DFT results

Task: estimate the ωB97M-V//ωB97X-D3(BJ) result for the reaction ClOF(g) + e⁻ → ClO⁺(g) + F⁻(g) + e⁻ (remark: not checked against measurements).
Answer: 0 K thermochemical threshold energy 9.01 eV

Q: What does B2GP-PLYP-D3(BJ)//ωB97X-D3(BJ) give for the gas-phase ion-pair formation e⁻ + SbPhCl2 → SbPhCl⁺ + Cl⁻ + e⁻ (remark: not checked against measurements)?
A: The 0 K thermochemical threshold energy is 7.16 eV.

Q: What does B2GP-PLYP-D3(BJ)//ωB97X-D3(BJ) give for the gas-phase dissociative electron attachment e⁻ + Mo(NtBu)F → MoF + NtBu⁻ (remark: not checked against measurements)?
A: The 0 K thermochemical threshold energy is 4.89 eV.

Task: estimate the r2SCAN-D4//ωB97X-D3(BJ) result for the gas-phase dissociative ionization e⁻ + WO2(OMe) → WO2 + OCH3⁺ (rearranged) + 2 e⁻ (remark: not checked against measurements).
Answer: 0 K thermochemical threshold energy 12.27 eV

Q: What does ωB97M-V//ωB97X-D3(BJ) give for the gas-phase ion-pair formation e⁻ + SiH2Et → SiH2⁻ + C2H5⁺ + e⁻ (remark: not checked against measurements)?
A: The 0 K thermochemical threshold energy is 9.49 eV.

Q: What does B2GP-PLYP-D3(BJ)//ωB97X-D3(BJ) give for dissociative electron ionisation of an isolated BCl2(NH2) molecule into BCl2⁺, neutral NH2 and 2 outgoing electrons (remark: not checked against measurements)?
A: The 0 K thermochemical threshold energy is 13.02 eV.

Task: estimate the CCSD(T)//ωB97X-D3(BJ) result for the reaction GeH2Cl2(g) + e⁻ → GeH2Cl(g) + Cl⁻(g) (remark: not checked against measurements).
Answer: 0 K thermochemical threshold energy 0.56 eV

Q: What does ωB97M-V//ωB97X-D3(BJ) give for the gas-phase dissociative ionization e⁻ + SiMe2(OSiMe3)2 → CH3Si(O)(CH3)OSi(CH3)3 + SiMe3⁺ + 2 e⁻ (parent molecule: octamethyltrisiloxane) (remark: not checked against measurements)?
A: The 0 K thermochemical threshold energy is 12.02 eV.

Q: What does PBE0-D3(BJ)//ωB97X-D3(BJ) give for the reaction AlH2(OH)(g) + e⁻ → AlH(OH)⁺(g) + H⁻(g) + e⁻ (remark: not checked against measurements)?
A: The 0 K thermochemical threshold energy is 9.98 eV.

Q: What does CCSD(T)//ωB97X-D3(BJ) give for the gas-phase dissociative ionization e⁻ + Zr(NH2)2(NMe2) → Zr(NH2)2 + NMe2⁺ + 2 e⁻ (remark: not checked against measurements; a ground state's spin is unsure; the ion is taken intact, though it has a lower isomer)?
A: The 0 K thermochemical threshold energy is 13.06 eV.

Task: estimate the r2SCAN-D4//ωB97X-D3(BJ) result for the gas-phase dissociative ionization e⁻ + HfCp(NMe2) → Hf(NMe2) + Cp⁺ + 2 e⁻ (remark: not checked against measurements).
Answer: 0 K thermochemical threshold energy 12.37 eV

Q: What does PBE0-D3(BJ)//ωB97X-D3(BJ) give for the gas-phase dissociative electron attachment e⁻ + WCl5(NEtMe) → WCl5⁻ + NEtMe (remark: not checked against measurements)?
A: The 0 K thermochemical threshold energy is -1.20 eV.